When a Zn atom (bonded to 4 O at 1.93 to 2.00 Å) in amorphous oxide of Ga and Zn in the atomic ratio 2:1 (quenched, defect-free, sample ID 5) is calculated with r²SCAN (remark: such values missed their lab check; a learned potential made the glass; the sign means little, as η is near 1), the quadrupole coupling C_Q of ⁶⁷Zn is -8.2 MHz and the field-gradient asymmetry η is 0.90.